First-principles data

Compound  Theory  new Ni–Si bond length in the first product [Å]  Mayer bond order of the first product's new nickel–silicon bond  q_Ni (Hirshfeld, product 1) [e]  Newly formed H–C bond distance in product 2 [Å]  BO_Mayer(H–C) of the new bond in product 2
gas-phase silylation Ni(CH2CHCH2)Cp + SiH4 → Ni(CH2CHCH2)(SiH3) + CpH  ωB97X-D3(BJ)  2.24  0.82  0.12  1.11  0.92